{"compound": "amorphous InGaZnO_x (In/Ga/Zn molar ratio 3/2/1)", "system": "O atom (bonded to 1 In and 2 Ga; 3.48 Å from the defect) at interstitial H (charge +1; as a hydroxyl; nearest metals Zn at 2.4 Å, In at 2.6 Å, Zn at 2.8 Å, Ga at 3.2 Å and Ga at 3.4 Å)", "method": "HSE06 on r2SCAN geometries", "remark": "such values missed their lab check; a learned potential made the glass", "quadrupole coupling C_Q of ¹⁷O [MHz]": 6.36}
{"compound": "silyl-transfer reaction BBr3 + SiHCl3 → BBr2SiCl3 + HBr in the gas phase", "method": "r2SCAN-D4//ωB97X-D3(BJ)", "remark": "not checked against measurements", "activation enthalpy at 298 K (from separated reactants, singlet path) [kJ/mol]": 137.8}